crystal	symmetry	system	functional	relative energy vs. the R3m ordering with 20% heteroatomic pairs [meV per atom]
YSc2GaN4	R3m	R3m order with 30% unlike pairs	DFT (PBE)	3.086